DFT results

GGA-PBEsol gives the band of the Mo-Cl stretch of Cl bonded to Mo (one mode per cell) at the reacting site after the step O-MoCl4* + AlEt3 → O-MoEtCl3* + AlEt2Cl (earlier: MoCl5 binds at O-H and loses Cl as HCl) on α-cristobalite SiO$_2$(101) surface with 4.9 single silanol groups per nm² (cell area 1.6 nm²) (remark: not checked against measurements; another conformer than in r2SCAN+rVV10; the product may have lower forms; less sure, as it couples to atoms that were held) an IR intensity per cell with the field normal to the surface of 16 km/mol.
ωB97M-V//ωB97X-D3(BJ) gives the homogeneous gas-phase ligand metathesis Nb(CH$_3$O)$_5$ + SiH$_3$N(CH$_3$)$_2$ → Nb(N(CH$_3$)$_2$)(CH$_3$O)$_4$ + SiH$_3$OCH$_3$ (remark: not checked against measurements) a ΔH$_{rxn}$ at 298 K of 6.3 kJ/mol, a reaction free energy ΔG at 100 °C and 1 bar of 9.6 kJ/mol, a reaction free energy ΔG at 200 °C and 1 bar of 10.7 kJ/mol, a reaction free energy ΔG at 300 °C and 1 bar of 11.9 kJ/mol and a reaction free energy ΔG at 400 °C and 1 bar of 13.0 kJ/mol.
DD-r²SCAN gives Si on C's site next to a vacancy of C in C (space group Fd-3m) (net spin 2 μB at charge 0 and 1 μB at charge -1) a mass-weighted structural difference ΔQ = (Σ m$_i$ ΔR_i²)^½ between charge states 0 and -1 of 0.78 amu^½ Å and a maximum displacement of any atom between the q = 0 and q = -1 geometries of 0.13 Å.
r²SCAN on r²SCAN+rVV10 geometries gives a C atom (in C4H10Ga; bonded to 3 H and C; one of 2 alike) of reacted GaEt3 (split into C4H10Ga (on Al and N) and C2H5 (on Al)) on bare, unpassivated (10$\bar{1}$0) AlN (coverage 1.08 × 10¹⁴ cm⁻²) (remark: other products may be lower) a C Bader charge (ground state) of -0.01 e, a Bader charge of C with the core hole (hole charge included) of -1.11 e, a screening electrons gained by the adsorbate with the core hole (Bader count, which overstates charge transfer) of 0.18 and a range of initial-state C 1s core-level shifts among like atoms (max − min) of 0.13 eV.
HSE06 ΔSCF on r²SCAN+rVV10 geometries gives a C atom (in C2H5O; bonded to 2 H, O and C) of reacted EtOH (split into C2H5O (on Al) and H (on O)) on clean amorphous Al$_2$O$_3$ surface (coverage 0.90 × 10¹⁴ cm⁻²) (remark: one small patch, and a learned potential made the glass; other products may be lower) a binding energy E$_b$ of the carbon 1s level with respect to the vacuum level of the surface without adsorbates (calibrated to one measured line) of 291.81 eV.
r2SCAN meta-GGA predicts that silver diffusion by exchange with a vacancy in titanium disilicide (TiSi$_2$) (space group Cmcm, No. 63) (on the Ti site, paired with a V_Ti, axes a < c < b, rich limits from the pure elements or spontaneous vacancy formation, competing phases ignored) (remark: this method missed its lab check; an upper bound; diffusion in real samples may be far faster) has a Ti-rich activation energy for diffusion via equilibrium vacancies of 6.86 eV and a Si-rich activation energy for diffusion via equilibrium vacancies of 5.45 eV.
r²SCAN+rVV10 predicts that Na$_{i}$ in Mg$_3$CdTe$_4$ (space group P$\bar{4}$3m, No. 215) (ordered alloy) (remark: the guest may have taken a host atom's site; this charge state isn't settled) has a d$_{min}$(Na–Te), q = -1 of 2.85 Å.
optB88-vdW//rev-vdW-DF2 predicts that the elementary step ZrBr$_2$* → ZrBr* + Br* on D0₂₃-type ZrAl$_3$(110) with Al termination (remark: the same calculation in rev-vdW-DF2 missed its lab check; the saddle has no imaginary mode on a rigid slab) has a reaction barrier measured from the adsorbed reactant of 0.59 eV.
RPBE on r²SCAN geometries predicts that the recoil ejection of F from the surface of initially clean Ge(100)-p(2×2) (asymmetric dimers) with 4.7 F/nm² added (outermost F coordinated to 1 Ge of the surface, kicked straight out along the normal, lateral cell area 1.28 nm², 0 K) (remark: the same calculation in r2SCAN missed its lab check on differences between elements' cohesive energies) has an unrelaxed binding energy of F (cost of removal as a neutral atom, all atoms fixed) of 4.51 eV.
HSE06 hybrid DFT gives the (Lu$_{Hf}$–In$_{Hf}$) defect complex in m-hafnium dioxide (total magnetization (μB): 0 for q = 0, 1 for q = -1) (remark: one charge is never the lowest (negative U); the carrier changes its orbital on the way; one vibration describes it poorly; the host also self-traps holes; such barriers missed their lab check, and real ones can be far lower) a hole capture barrier E$_b$ (classical, CCD, initial charge state q = -1) of 0.43 eV.
GGA-PBEsol gives diffusion of the pair of substitutional Fe and a vacancy on Ti sites along the Σ13 (510)[001] symmetric tilt grain boundary in rock-salt TiN (remark: not checked against measurements) an E$_{seg}$ relative to the same defect in bulk TiN (negative = bound) of -1.02 eV.
r²SCAN+rVV10 predicts that Hf$_{0.5}$Zr$_{0.5}$O$_2$ + 6.25 at.% Ba (cation basis), orthorhombic Pbca, antipolar, with 3.12% of O sites empty to balance the dopant charge (in-plane cell vectors of the polar phase's (111) plane scaled by +2% biaxial strain, own orientation of lowest energy, one special quasi-random Hf$_{15}$Zr$_{15}$Ba$_2$O$_{62}$ cell) has an average volume per cation of 34.82 Å^3 and an in-plane film stress, averaged over the two in-plane directions (tensile > 0) of 6.6 GPa.
r²SCAN+rVV10 gives ZnO:Li (layered hexagonal, planarity enforced, Li = 4.17% of cations, compensating V_O = 2.08% of O sites) (zero external stress, random alloy modelled by one Zn$_{46}$Li$_2$O$_{47}$ SQS) a mean Zn charge state from Bader partitioning, positive for electron loss of 1.30 e, a mean Li charge state from Bader partitioning, positive for electron loss of 0.90 e and a mean O charge state from Bader partitioning, positive for electron loss of -1.32 e.
PBEsol on rescaled r²SCAN geometries predicts that an unsupported (112) film with a thickness of 1.75 nm, made of niobium monophosphide (NbP) (space group I4$_1$md, No. 109) (16 atomic layers thick, inequivalent surfaces, Nb termination on top, current in the [11$\bar{1}$] direction at 300 K) (remark: not checked against measurements; functionals differ widely on its moments) has a width-normalized ballistic conductance of 2.47 G₀/nm, a specific ballistic conductance G$_b$/A of 0.110 ×10¹⁵ S/m², a ballistic G/A as a fraction of the bulk value of 2.87 and a conductivity relative to bulk at the same constant relaxation time of 1.57.
r²SCAN ΔSCF on r²SCAN+rVV10 geometries predicts that a Hf atom (in C10H10ClHf; bonded to Cl and 10 C, and to O of the surface) of reacted HfCp2Cl2 (split into C10H10ClHf (on O) and Cl (on Zr)) on hydroxylated ($\bar{1}$11) face of monoclinic-phase ZrO$_2$ bearing 4.5 bridging OH groups per square nanometer (coverage 0.75 × 10¹⁴ cm⁻²) (remark: its lab check passed, but had no case like this; its calibration, in a metal, may not carry over; other products may be lower; less sure for a transition metal in a compound) has a binding energy E$_b$ of the hafnium 4f7/2 level with respect to the vacuum level of the surface without adsorbates (calibrated to one measured line) of 21.57 eV.
r2SCAN meta-GGA gives magnesium difluoride (MgF$_2$) (space group P4$_2$/mnm, No. 136) (rutile-type, [110] uniaxial tension, all other stress components relaxed) (remark: past the first instability in r2SCAN) a min. phonon freq. (10% tensile strain, small-supercell q-points, excl. Γ acoustic modes, imaginary if < 0) of -2.19 THz and a min. phonon freq. (12.5% tensile strain, small-supercell q-points, excl. Γ acoustic modes, imaginary if < 0) of -4.88 THz.
LAK + Landauer transport predicts that Ni at the (20-21)[1-210] symmetric tilt grain boundary in hcp Ru (substituting for Ru, 4.18 solute atoms per nm²) (remark: the same calculation in r2SCAN missed its lab check on pure metals' clean boundaries; may not be converged) has a solute contribution to the specific grain boundary resistance of 0.237 fΩ m², a specific resistance of 0.703 fΩ m², a R̄ of 51.4 % and an areal Landauer conductance of 0.7314 ×10¹⁵ S/m².
LAK on r²SCAN geometries gives an O atom (bonded to 1 In and 3 Zn; 3.28 Å from the defect) at an O vacancy holding one H (charge -1; as H on metal; the missing O was bonded to 1 In and 3 Zn; nearest metals In at 1.6 Å, Zn at 2.0 Å, Zn at 2.0 Å, Zn at 2.2 Å and Zn at 3.1 Å) in a-InGaZnO (In:Ga:Zn = 2:1:3) (remark: such values missed their lab check; a learned potential made the glass; it may ionize in a larger cell; metals trap two of the electrons, and in HSE06 such forms are almost never as stable as charge +1) a ¹⁷O quadrupolar coupling constant C_Q of 0.87 MHz.
rev-vdW-DF2 gives the reaction MoCp(CO)2(NO)* → MoCp(CO)2* + NO* on Mo(110) precovered with 6.8 O per nm² (surface cell area 1.75 nm²) (remark: this method missed its lab check on clean surfaces' barriers; an adsorbed state may be short-lived; only an estimate, as no saddle converged) a reaction barrier measured from the adsorbed reactant of 1.02 eV.
HSE06 hybrid DFT predicts that the (V$_{Si}$–C$_{Si}$) defect complex in 3C-carborundum (lowest formation energy configuration for each q) (remark: the spin is unsure; not checked against measurements) has a (0/-1) defect level above the top of the valence band of 1.50 eV, a d(E$_T$ − E$_V$)/dp, 0/-1 level of -6 meV/GPa and a pressure coefficient of the (0/-1) transition level relative to the conduction band, as depth below the CBM of 3 meV/GPa.
r2SCAN meta-GGA predicts that an O atom (bonded to 3 Ga; 2.92 Å from the defect) at an O vacancy (charge 0; the missing O was bonded to 3 Ga; nearest metals Ga at 1.5 Å, Ga at 1.8 Å, Ga at 2.4 Å, Ga at 2.9 Å and In at 3.6 Å) in amorphous In-Ga mixed oxide with a molar In-to-Ga ratio of 1:5 (remark: not checked against measurements; a learned potential made the glass; with the core hole its sign may differ) has a ΔE$_B$(O 1s, initial state) with respect to the pristine-film O average of 0.59 eV and an O 1s binding energy shift without final-state effects, relative to the same atom in the absence of the defect of 0.10 eV.
r2SCAN meta-GGA gives C_O-H complex near the a-Al$_2$O$_3$/a-InGaZn$_4$O$_7$ interface (1.9 Å into the a-InGaZn$_4$O$_7$ from interface 1) (remark: one site in one model; the passivant doesn't stay bonded at the defect; this method missed its lab check) a relaxed O-H bond length, charge +7 of 0.977 Å, a harmonic O-H stretch wavenumber, charge state +7 of 3467 cm⁻¹, an anharmonic O–H stretching frequency, charge state +7 of 3205 cm⁻¹, an O-D stretch frequency in the harmonic approximation, charge state +7 of 2524 cm⁻¹ and an anharmonic O-D stretching frequency, charge state +7 of 2386 cm⁻¹.
r2SCAN meta-GGA gives an O atom (bonded to 1 In and 2 Ga; 3.71 Å from the defect) at interstitial H (charge +1; as a hydroxyl; nearest metals Zn at 2.4 Å, Zn at 2.4 Å, In at 2.6 Å, Ga at 2.7 Å and In at 2.9 Å) in a-InGaZnO (In:Ga:Zn = 5:1:6) (remark: such values missed their lab check; a learned potential made the glass) a ¹⁷O quadrupolar coupling constant C_Q of 4.40 MHz and an electric-field-gradient (EFG) asymmetry η of 0.37.
PBEsol on rescaled r²SCAN geometries predicts that the V_Ti–Ar complex in TiAlN$_2$ (space group I4$_1$/amd, No. 141) (Ar next to 6 N and 7 Ti and 5 Al, one Al atom moved from its own site to a site of Ti, including the vacancy's formation, Ar taken from Ar gas, removed Ti referred to the pure element) (remark: not checked against measurements) has an energy of solution ΔE$_{sol}$ (ZPE not included) of 11.17 eV and a solution energy including r2SCAN zero-point energy of 11.23 eV.
HSE06 at r²SCAN's lattice predicts that the (H$_{i}$–Ti$_{Hf}$) defect complex in hafnium zirconate (HfZrO$_4$) (space group Pc, No. 7) (polar orthorhombic phase, Hf and Zr in alternate (001) planes, charge -3, C1 symmetry, local vibrational mode: the 2nd highest of 3) has a harmonic wavenumber ν̃ of 1372 cm⁻¹.
TASK on r²SCAN geometries gives c-SrTiO$_3$:Sb (Pm-3m) with Sb_Ti on 6.25% of Ti sites, 1.0×10²¹ cm⁻³ (periodic dopants in the neutral charge state, lattice vectors of the r2SCAN-relaxed undoped host, spin-orbit effects omitted) (remark: the same calculation in HSE06 missed its lab check; forms that distort the whole host were lower) a rigid-band conductivity effective mass of the pure host at the same free-electron density of 0.761 m_0 and a bare plasma energy for the same number of electrons in the rigid bands of the undoped host of 1.38 eV.
rev-vdW-DF2//r²SCAN+rVV10 predicts that the removal of one surface atom as Ir(g) on Ir(100) slab, initially bare, with O surface coverage of 3.4 atoms per square nanometre (1.18 nm² surface cell) (remark: not checked against measurements; an upper bound) has a ΔE$_{rem}$ (minimum over sites found, any ligands supplied by the surface) of 8.81 eV.
RPBE//rev-vdW-DF2 predicts that the CH$_3$CH$_2$I* → CH$_2$CH$_2$I* + H* step on rhodium(111) carrying 2.5 preadsorbed N,N'-dimethylacetamidinate (Me-amd) ligands per nm² (1.57 nm² cell, Me-amd: N,N'-dimethylacetamidinate) (remark: a reactant or product has no intact minimum; the clean surface's cell may differ in width) has a coverage-induced shift of the transition-state energy from its clean-surface value, both relative to the gas phase of 1.57 eV.
DD-PBE0 on HSE06 geometries predicts that Ru on Ga's site in wurtzite GaN (space group P63mc) (charge 0, spin 1/2, about Cs symmetry, nucleus: Ga with 4 N at 1.95 to 1.96 Å, 3.24 Å from the atom with the most spin, mean of 2 alike) has a ⁶⁹Ga quadrupolar coupling constant C$_Q$ of 4.51 MHz and a spin density integrated over the atom's Voronoi cell of 0.005 electrons.
B3LYP-D4/C-PCM gives the second intermediate in the aqueous cleavage of the Si-N bond of Si(NH2)(OH)2-N(SiH3)2 (a cluster model of silicon nitride) by HF with HCl (3 further explicit waters, etchant at 1 mol/L, its parts already together, associative path; at this point: adduct) a Si–N distance to the leaving group of 1.996 Å, a Si–F distance to the incoming group of 1.640 Å and an entering group–reaction centre–leaving group bond angle of 87 degrees.
r2SCAN meta-GGA predicts that an ordered alloy with As on 1 of 16 W sites in W (space group Im-3m) (neutral W15As cell of symmetry Pm-3m) (remark: good to about 1 Å³) has a solute-induced change in volume ΔV per atom of arsenic, referenced to the pure matrix of -1.6 Å^3.
r²SCAN+rVV10 gives wurtzite Al$_{0.67}$Sc$_{0.33}$N alloyed with Y at 16.7% of the cation sites ((0001) epitaxial film, biaxial strain of 0%, alloy modelled by one Al$_{24}$Sc$_{16}$Y$_8$N$_{48}$ SQS, spatially uniform P reversal passing through hexagonal BN-like layers) (remark: this method missed its lab check; real films switch at far lower fields) a theoretical intrinsic coercivity from the steepest slope of the polarization-reversal path, forward of 17.9 MV/cm and a backward intrinsic coercive field (maximum-slope estimate from the switching path) of 18.4 MV/cm.